Calculated properties

- amorphous ZrO2 film on amorphous Al2O3, Zr atom (bonded to 5 O at 2.09 to 2.22 Å and 1 Al at 3.03 Å; 2.0 Å from the defect's centre; 0.9 Å into the amorphous ZrO2 from the interface) at an O vacancy (charge -1; spin moment 1 μB; 0.1 Å into the amorphous Al2O3 from the interface) in a stack: HSE06 ΔSCF (remark: atoms' shifts narrowly missed their lab check; one small model of the interface; the mean of any spin-split line) EB − ⟨EB⟩ for Zr 3d (average taken inside the amorphous ZrO2 without the defect) -1.93 eV
- o-Hf0.5Zr0.5O2(100)/a-SiO2 heterostructure, Zr atom (bonded to 6 O at 2.06 to 2.21 Å and 1 F at 2.07 Å; bonded to the added F; 1.6 Å into the orthorhombic Hf0.5Zr0.5O2 from the interface) at an O vacancy with added F (charge +1; 0.7 Å into the orthorhombic Hf0.5Zr0.5O2 from the interface) in a stack: r2SCAN ΔSCF on HSE06 geometries (remark: atoms' shifts narrowly missed their lab check; one small model of the interface; the alloy is an ordered stand-in) XPS binding-energy shift of Zr 3d from the same atom's defect-free value 0.79 eV
- alpha-quartz silicon(IV) oxide (P3_221), pair made of N on the O site and Zr on the Si site, charge +1, atom: Zr with 6 O at 1.91 to 2.66 Å and 1 N at 2.06 Å, part of the defect: HSE06 ΔSCF on r2SCAN geometries (remark: such values missed their lab check, which had only other elements) ΔEB(Zr 3d) relative to Zr_Si (q = 0) 1.19 eV
- cubic yttrium(III) oxide (Ia-3), pair made of Al on the Y site and Zr on the Y site, charge +1, on the Y site with 6 O at 2.28 Å and the Y site with 6 O at 2.25 to 2.33 Å, atom: Zr with 6 O at 2.02 to 2.21 Å, part of the defect: HSE06 ΔSCF on r2SCAN geometries (remark: such values missed their lab check, which had only other elements) ΔEB(Zr 3d) relative to Zr_Y (q = +1) -0.45 eV